According to PBEsol, Pb₇Pt₃ in Im3̄m has a volume of 24.7 Å³/atom.
At the SevenNet-l3i5 (machine-learned potential) level, BaSrCu3O5 in C2/m (C2/m order with 100% unlike pairs) shows a volume of 14.6 Å³/atom.
At the PBEsol level, CuNb₁₆Pt in Cmmm shows a volume of 17.1 Å³/atom.
At the r²SCAN level, CrPt2Ga in P4/mmm shows a volume of 14.8 Å³/atom.